First-principles data

m-ZrO2 (-111) slab in vacuum (P21/c, 6 cation layers), without passivation, 1 Ta and 1 N on Zr and O sites respectively, in a 44 Å² cell, dopants in the subsurface cation layer by LDA on r2SCAN+rVV10 geometries (remark: not checked against measurements) -> solution energy (taking up monoclinic TaON and giving off monoclinic ZrO2) 0.323 eV per Ta, change on doping in the vacuum-level step (face near the dopants minus far face) 0.11 eV
a free-standing (110) film of 6 cation layers cut from rutile (P42/mnm) TiO2, 2×1 cell, bare, doped with 1 Ta for Ti and 1 N for O per 38 Å² cell, dopants in the second cation layer by PBEsol on r2SCAN+rVV10 geometries (remark: not checked against measurements) -> solution energy (taking up monoclinic TaON and giving off rutile TiO2) 0.566 eV per Ta, change on doping in the vacuum-level step (face near the dopants minus far face) 0.11 eV